DFT results

We ran HISS on F at an interstitial site in amorphous In-Zn oxide (In:Zn = 1:5 at. ratio) (fluoride site in the -1 state, F bound to 3 Zn (2.07, 2.10, 2.31 Å), E_F at the CB edge, vs. ½F2) (remark: a learned potential made the glass; not checked against measurements; one site in one model) and found that its formation energy in charge state -1 is -3.12 eV.
We ran harmonic transition-state theory on optB88-vdW//rev-vdW-DF2 on the reaction CHCCHC* + O* → CCHCC* + OH* on Ir(211) (remark: the same calculation in rev-vdW-DF2 missed its lab check on barriers) and found that its log10 of the site-normalized forward rate constant in s⁻¹ at unit coverages, 200 °C is -3.5, its log10 of the site-normalized forward rate constant in s⁻¹ at unit coverages, 300 °C is -0.6, its log10 of the site-normalized forward rate constant in s⁻¹ at unit coverages, 400 °C is 1.5 and its 300 °C reverse rate constant per site at unit coverages, log10(k/s⁻¹) is 3.0.
When the gas-phase dissociation Mo(C2Me2)(CO)4⁻ → Mo(C2Me2)(CO)3⁻ + CO (C2Me2: 2-butyne) is calculated with ωB97M-V//ωB97X-D3(BJ) (remark: not checked against measurements), the dissociation energy at 0 K is 0.62 eV.
When the step along [011] on the Al-terminated (100) surface of ruthenium aluminide (RuAl) (space group Pm-3m, #221) (no reconstruction, monolayer-high) is calculated with r²SCAN+rVV10 on rescaled PBEsol geometries (remark: not checked against measurements; not resolved from the numerical error), the step-step repulsion strength A (energy per length A/w² at step spacing w) is 271 meV Å.
We ran PBEsol on HSE06 geometries on a pair made of a P atom occupying a N lattice site and a H interstitial (P(N)–H(i)) in wurtzite gallium nitride (space group P6_3mc, #186) (charge 0, spin 1/2, about Cs symmetry, nucleus: Ga with 3 N at 1.93 to 1.94 Å and 1 P at 2.27 Å, 3.95 Å from the atom with the most spin) (remark: this charge is never the stable one) and found that its ⁶⁹Ga nuclear quadrupole coupling eQV_zz/h is 12.9 MHz and its spin-up minus spin-down electron count in the atom's Voronoi cell is 0.122 electrons.
We ran ωB97M-V//ωB97X-D3(BJ) on the gas-phase dissociative electron attachment e⁻ + InMe2(nBu) → InMe(nBu) + CH3⁻ (remark: not checked against measurements) and found that its thermodynamic threshold (T = 0 K) is 2.70 eV.
When fluorine trapped by the aluminum vacancy in AlSc (space group Pm-3m, #221) (F with 1 Al and 4 Sc neighbors) is calculated with r2SCAN, the F vibrational energy ħω (lowest of three modes, frozen host lattice) is 32 meV, the energy quantum of the second-highest of the three localised fluorine vibrations with the host held fixed is 32 meV and the energy of the highest of the three local vibrational modes of F in a frozen host lattice is 32 meV.
When the C interstitial at the 48.9° asymmetric Σ51 (1 -4 0)/(-10 -2 7) grain boundary in bcc Mo (stability rank 1 (of 123 sites, from the most stable down) by ML interatomic potential, 0.81 solute atoms per nm² of area) is calculated with r2SCAN (remark: not checked against measurements), the solute energy relative to that at its most favourable site in bulk Mo (negative values indicate a segregation tendency) is -2.60 eV.
When the gas-phase reaction Cr(C2Me2)(CO)5 → Cr(C2Me2)(CO)4 + CO (C2Me2: 2-butyne) is calculated with ωB97M(2)//PBE0-D3(BJ) (remark: this method missed its lab check), the reaction enthalpy for bond cleavage at 298 K is 75.4 kJ mol⁻¹.
When the reaction O-H* + BuCHCH2 → O-(BuCHCH2·H)* (BuCHCH2 = 1-hexene) on methylated amorphous SiO2 (a model of SiOCH), with 2.8 Si-CH3 and 1.4 OH per nm² (1.45 nm² cell) is calculated with HSE06-D3(BJ)//r²SCAN+rVV10 (remark: not checked against measurements; one patch of a glass that a learned potential made; the slab may have a lower form), the reaction energy from the separated reactants to the adsorbed products is -1.22 eV.
When the initial uptake of bis(ethylcyclopentadienyl)ruthenium after the inhibitor benzaldehyde (100 Pa; a layer with a one-molecule gap in each cell wherever it stays) on bare Ru(0001) versus amorphous Si3N4 with surface densities of 4.3 nm⁻² NH2 and 4.3 nm⁻² NH (under 10 Pa of precursor) is calculated with transition-state theory on rev-vdW-DF2//r²SCAN+rVV10 (no better than guessing on published processes) (remark: this method missed its lab check on sticking probabilities; first steps on ideal surfaces, not a film's selectivity; one patch of a glass that a learned potential made; the slab has a lower form; this approach missed its lab check on selectivity; uptake on Ru(0001) may be too high; uptake on Si3N4 is rough), the log10 of the uptake rate ratio of Ru(0001) to Si3N4 at 150 °C is 24.2, the log10 of the uptake rate ratio of Ru(0001) to Si3N4 at 250 °C is 20.0 and the log10 of the uptake rate ratio of Ru(0001) to Si3N4 at 350 °C is 16.9.
When an O atom (bonded to 2 Ga and 1 Zn; 3.00 Å from the defect) at an O vacancy (charge 0; the missing O was bonded to 1 In, 1 Ga and 2 Zn; nearest metals Ga at 1.5 Å, Zn at 1.7 Å, In at 2.3 Å, Zn at 2.6 Å and Zn at 3.3 Å) in amorphous form of InGaZnO4 is calculated with LAK on r²SCAN geometries (remark: such values missed their lab check; a learned potential made the glass), the ¹⁷O quadrupolar coupling constant C_Q is 5.68 MHz.
When the dissociation of gas-phase LaO⁺ into La⁺ and O is calculated with ωB97M-V//ωB97X-D3(BJ) (remark: not checked against measurements; unsure, as CCSD(T) disagrees; an atom's spin-orbit lowering may be too small), the dissociation energy at 0 K is 8.10 eV.
We ran LAK ΔSCF on r²SCAN geometries on a Si atom (bonded to 4 O at 1.59 to 1.66 Å; 3.0 Å into the amorphous SiO2 from the electrode's outer plane) in a stack of amorphous SiO2 capacitor with W(110) electrodes and 1.8 excess O atoms per nm² (remark: atoms' shifts narrowly missed their lab check; one small model of the interface; the stack has a lower, rebuilt form; the oxide's binding energies are probably too high) and found that its Si 2p core-level binding energy referenced to E_F and calibrated against one experimental peak is 103.63 eV.
When gaseous GeMe(NH2)3 (name: triamino(methyl)germane) is calculated with ωB97M-V without VV10//ωB97X-D3(BJ), the μ is 1.15 D.
When the gas-phase dissociative ionization e⁻ + WO2(NMe2)2 → WO2(NMe2) + NMe2⁺ + 2 e⁻ is calculated with B2GP-PLYP-D3(BJ)//ωB97X-D3(BJ) (remark: not checked against measurements; a ground state's spin is unsure; the ion is taken intact, though it has a lower isomer), the thermodynamic threshold (T = 0 K) is 12.81 eV.